- MoMgZn₂ (#123), keeping the MoAgZn₂ lattice: DFT-LDA density of states within about 0.2 eV of the Fermi energy 0.468 states/eV per atom, mean carrier speed at the Fermi energy 5.791 10⁵ m/s
- ScIn3GaN5 (R3m): HSE06 hybrid DFT theoretical direct band gap 1.414 eV
- Cu₂HfAs₂ (#164): WC lowest q = 0 optical phonon frequency ν_opt (minus sign if imaginary) 87.03 cm-1
- LiFeF₄ (#65): HSE06 hybrid DFT lattice constant a 6.395 Å, lattice parameter b 6.795 Å, unit-cell parameter c 3.060 Å, mass density 3.465 g/cc, average nearest-neighbor distance ⟨d_NN⟩ 1.936 Å, minimum distance from Fe to its nearest neighbors 1.875 Å
- In2Al5As4P3 (R3m), +1% biaxial strain in the (0001) plane, other dimensions held: PET-OMAD-S (machine-learned potential) E_strained − E_unstrained 2.372 meV atom⁻¹, ⟨σ_∥⟩ (tension positive) 1.597 GPa
- Sr2Ca2Cd2P2BiSb (Cm): PET-OMAD-S (machine-learned potential) atomic volume 27.7 A^3/atom
- Cs₂KNaOAt₂ (#71): r2SCAN meta-GGA mass density 4.528 g/cc, average nearest-neighbor distance ⟨d_NN⟩ 2.957 Å, lattice constant a 4.904 Å, lattice parameter b 5.923 Å, unit-cell parameter c 19.29 Å, average distance from Na to its 2 nearest neighbors 2.452 Å
- AgPd₃Al₃ (#44): r2SCAN meta-GGA atomic volume 15.1 A^3/atom
- TaNbO₂Br₄I₂ (#8): HSE06+D3(BJ) theoretical energy gap 1.75 eV
- Cs₂Ag₂TiS₄ (#21): HSE12s+SOC polycrystalline transverse sound velocity 1.541 km/s, Debye characteristic temperature from elastic data 167.0 K
- SnFe3Ge2 (P6/mmm): HISS density of states within about 0.2 eV of the Fermi energy 0.261 states/eV per atom, spin polarisation near the Fermi level 5.30 %, maximum local spin moment 2.959 μ_B
- Ba₂ZrGeO₆ (#225): DFT (PBEsol) atomic volume 13.1 A^3/atom